First-principles data

## SnAt2, 2D slab
SOGGA results
ionisation energy: 5.47 eV

## YAuO [P4/nmm], (100) surface, 3.8 Å film
r2SCAN results
surface energy γ: 0.90 J m-2

## Zr5Si4 [P63/mcm], neutral vacant Zr site (VZr) (7-fold site), 36-site supercell
LDA results
mean density of states in a window of roughly ±0.4 eV centred on E_F: 0.590 states/eV per atom

## InAu2Hf2 [P42/mnm]
PBEsol results
mean density of states in a window of roughly ±0.4 eV centred on E_F: 0.545 states/eV per atom

## B2 RuV (1 1 0) [Pm-3m], t_film = 16.8 Å
r2SCAN+SOC results
mean density of states in a window of roughly ±0.2 eV centred on E_F: 1.329 states/eV per atom

## LaRhGeO [P4/nmm], (100) surface, 8.2 Å film
WC results
remark: doubtful
workfunction: 3.46 eV

## ordered Ta2W0.5Mo2.5 (1 1 0) [P4/mmm], t_film = 9.0 Å
MACE-MPA-0 (machine-learned potential) results
surface energy γ: 2.82 J m-2

## Al2CuPt2FeTi2 [P-4m2]
r2SCAN+rVV10 results
mean density of states in a window of roughly ±0.4 eV centred on E_F: 0.470 states/eV per atom
spin polarisation in the vicinity of the Fermi level: 10.59 %
maximum local spin moment: 2.102 Bohr magnetons

## purple plague (Al2Au), Sn on the Al site (SnAl), 1/16 substitution
r2SCAN results
energy of substitution: 0.89 eV

## Sn2NbS6 [P-31m], 2D slab, 3-layer-thick film
LDA results
remark: doubtful: the cells may differ in a second way, such as a distortion that only some of them made, so their differences needn't come from the stated change
workfunction: 6.23 eV

## ScNa2SbSe2S2 [P2/m]
vdW-DF results
enthalpy of formation: -1.35 eV per atom

## CrW3V4 [P4/mmm]
PBEsol results
lowest ω_opt(Γ) (< 0 if imaginary): 51.39 cm-1